{"compound": "KCaBe2(BO3)2F", "space_group": "#163", "method": "r²SCAN", "highest phonon frequency [cm-1]": 1402, "highest longitudinal phonon frequency at gamma [cm-1]": 1402, "mean phonon frequency [cm-1]": 534, "Debye temperature of the mean phonon frequency [K]": 1025, "widest phonon gap [cm-1]": 203, "zero point energy [meV/atom]": 99.3}
{"compound": "CuIrSiS4", "space_group": "#74", "method": "r²SCAN", "highest phonon frequency [cm-1]": 474, "highest longitudinal phonon frequency at gamma [cm-1]": 474, "mean phonon frequency [cm-1]": 273, "Debye temperature of the mean phonon frequency [K]": 524, "widest phonon gap [cm-1]": 0, "zero point energy [meV/atom]": 50.8}
{"compound": "CaY2Te4", "space_group": "#74", "method": "r²SCAN+rVV10", "highest phonon frequency [cm-1]": 221, "highest longitudinal phonon frequency at gamma [cm-1]": 221, "mean phonon frequency [cm-1]": 116, "Debye temperature of the mean phonon frequency [K]": 223, "widest phonon gap [cm-1]": 0, "zero point energy [meV/atom]": 21.7}
{"compound": "Sr2RuH6", "space_group": "#225", "method": "r²SCAN", "highest phonon frequency [cm-1]": 1786, "mean phonon frequency [cm-1]": 745, "Debye temperature of the mean phonon frequency [K]": 1429, "widest phonon gap [cm-1]": 585, "zero point energy [meV/atom]": 138.6, "isochoric specific heat at 298 K [J/(g K)]": 0.392}